Relaxed structures from a DFT study of Al on Y's site next to a vacancy of O in Y2O3 (Ia-3); on the Y site with 6 O at a mean 2.28 Å

They can include metastable forms, forms that only their symmetry keeps from distorting, and reference structures, such as a clean host or a free molecule. Many lattices were held, and may come from another functional. Learned potentials proposed many of the starting structures, and made any amorphous part.

A supercell with the defect (1 Al, 95 O and 63 Y atoms, charge +1, net moment 1 μB), relaxed in HSE06:
159
Lattice="0 -10.6089 -10.6089 -10.6089 10.6089 0 10.6089 0 -10.6089" pbc="T T T"
O 6.8 -6.688 -20.17
O 9.6 -9.125 -19.86
O 1.397 -1.032 -19.817
Y 7.617 -5.305 -18.564
Y -2.316 0.002 -18.561
Y 5.325 -2.659 -18.208
Y 0.007 2.658 -18.21
O 9.235 -6.344 -17.394
O 3.935 -4.261 -17.399
O 1.377 1.032 -17.413
O 6.357 -6.793 -17.288
O 1.047 -3.803 -17.3
O -1.055 -1.488 -17.309
O 3.819 -1.385 -16.971
O -1.499 1.383 -16.965
O 6.809 -3.923 -16.948
Y 7.947 -7.613 -15.906
Y 5.309 -5.309 -15.907
Y 2.653 -3.003 -15.914
Y -2.659 -2.304 -15.915
Y -0.007 -0.004 -15.912
Y 2.652 2.3 -15.912
O 3.822 -6.707 -14.86
O -1.49 -3.916 -14.877
O 9.152 -3.902 -14.853
O 1.484 -1.382 -14.875
O -3.878 1.374 -14.864
O 4.259 -3.825 -14.53
O -4.277 -1.496 -14.528
O 6.366 -1.489 -14.53
O 1.038 1.49 -14.538
O -1.045 3.824 -14.533
O 6.681 -6.361 -14.405
O 1.38 -4.269 -14.417
O -1.396 -1.038 -14.427
O 3.923 1.042 -14.43
O 3.764 -9.656 -14.283
Y 5.274 -7.965 -13.6
Y -0.005 -2.653 -13.613
Y -2.306 -5.304 -13.264
Y 2.997 -5.312 -13.264
Y -3.018 0 -13.263
Y 2.3 -0.002 -13.262
Y 7.615 -0.003 -13.259
Y -2.303 5.304 -13.26
Y 0.022 -7.996 -12.992
Y 5.304 -2.652 -12.915
Y -5.332 -2.648 -12.926
Y -0.002 2.652 -12.913
O -6.895 -0.987 -12.191
O 1.394 -6.441 -12.108
O 6.695 -4.251 -12.094
O -3.936 -4.241 -12.111
O 3.924 -1.045 -12.1
O -1.395 1.047 -12.102
O 1.382 4.266 -12.107
O 1.663 -9.556 -11.98
O 4.267 -6.796 -11.982
O -1.042 -3.82 -11.99
O 1.041 -1.488 -11.995
O -4.276 1.493 -11.99
O 6.361 1.491 -11.994
O 4.259 3.822 -11.992
O -1.028 6.82 -12.003
O -1.487 -6.69 -11.664
O 3.812 -3.931 -11.659
O -3.886 -1.373 -11.658
O 6.795 -1.374 -11.653
O 1.486 1.384 -11.655
O -1.486 3.937 -11.649
Y -0.009 -10.554 -10.599
Y 2.685 -7.644 -10.643
Y -5.29 -5.313 -10.608
Y -0.001 -5.33 -10.622
Y 5.31 -5.296 -10.61
Y -2.658 -2.999 -10.613
Y -7.892 -2.335 -10.56
Y 2.648 -2.307 -10.614
Y -5.329 0.036 -10.625
Y -0.002 -0.001 -10.612
Y 5.304 0.002 -10.609
Y -2.652 2.308 -10.608
Y 7.956 2.316 -10.623
Y 2.655 3.001 -10.607
Y 0.013 5.313 -10.612
Y -2.647 7.625 -10.614
O 1.491 -3.941 -9.563
O -1.496 -1.383 -9.566
O -6.817 1.373 -9.564
O 3.82 1.385 -9.558
O -3.817 3.926 -9.561
O 1.514 6.696 -9.56
O -1.466 9.262 -9.587
O 1.062 -6.842 -9.256
O -6.332 -1.496 -9.253
O -4.254 -3.818 -9.226
O 4.26 -1.491 -9.228
O -1.053 1.492 -9.226
O 1.045 3.822 -9.235
O -4.258 6.804 -9.227
O -1.375 -4.27 -9.13
O 1.381 -1.05 -9.132
O -3.943 1.034 -9.135
O 6.695 1.05 -9.123
O -6.699 4.242 -9.145
O 3.933 4.258 -9.119
O -1.371 6.37 -9.126
Y 0.005 -2.651 -8.304
Y 5.308 2.648 -8.291
Y -5.303 2.655 -8.303
Y 0.006 7.966 -8.322
Y 2.309 -5.303 -7.961
Y 2.996 0.003 -7.966
Y -2.995 5.31 -7.959
Y 2.315 5.303 -7.952
Y -7.607 0.001 -7.949
Y -2.292 -0.002 -7.949
Y 0.004 2.65 -7.608
Y -5.312 7.955 -7.609
O -3.911 -1.045 -6.79
O 1.385 1.024 -6.814
O -1.38 4.257 -6.799
O -6.703 6.364 -6.769
O -3.952 9.576 -6.78
O 1.063 -3.781 -6.656
O -1.012 -1.479 -6.67
O -6.352 1.483 -6.692
O 4.266 1.479 -6.651
O -4.263 3.815 -6.691
O -9.12 3.927 -6.357
O 1.496 3.933 -6.366
O -3.823 6.686 -6.353
O 3.775 -1.378 -6.334
O -1.476 1.372 -6.332
Y 0.008 -5.296 -5.305
Y -2.631 -2.293 -5.308
Y -5.298 -0.002 -5.302
Y 5.261 -0.024 -5.285
Y 0.03 0.061 -5.253
Y 2.616 2.313 -5.301
Y -2.648 3.001 -5.302
Y -5.303 5.296 -5.306
Y -0.003 5.304 -5.308
Y -7.927 7.635 -5.259
O -3.81 1.376 -4.259
O -6.807 3.924 -4.259
O 0.922 1.673 -4.099
O -1.07 3.84 -3.919
O -6.348 6.786 -3.924
O 1.676 -1.177 -3.789
O -1.345 -1.05 -3.807
O -3.935 4.257 -3.817
O -9.226 6.407 -3.811
Y -0.007 -2.652 -2.995
Y -5.305 2.65 -3.003
Al 2.569 0.012 -2.651
Y -7.609 5.301 -2.647
O -1.353 1.044 -1.488
O -6.781 6.699 -1.04
